Calculated properties

| compound | symmetry | case | method | mean density of states in a window of roughly ±0.4 eV centred on EF [states/eV per atom] | total energy per atom referenced to zero strain [meV per atom] | average in-plane normal stress (+ tensile, − compressive) [GPa] |
|---|---|---|---|---|---|---|
| Ga₆AlAsSb₆ | #160 | under biaxial strain of -2% in the (0001) plane | PBEsol | 0.046 | 9.018 | -2.589 |